Computed values

r2SCAN meta-GGA gives a neutral Ba-on-In antisite defect (site 1 of 3) in BaAg6In6 (C2/m) (26-atom supercell) an average outward displacement of the defect's nearest neighbors of 0.124 Å and a maximum host-atom displacement of 0.246 Å. HSE06 hybrid DFT predicts that a neutral Al-on-Nb antisite defect in Nb2V3Al (R-3m) (pure-element reservoirs, 24-atom supercell) (remark: doubtful: it includes the strain energy of another functional's geometry) has an E_f of 0.23 eV.